Computed values

When natrochalcite-type RbH<sub>3</sub>Cu<sub>2</sub>S<sub>2</sub>O<sub>10</sub> is calculated with r²SCAN (remark: not the ground state), the mean distance from the Rb site to its 8 nearest neighbours is 2.856 Å.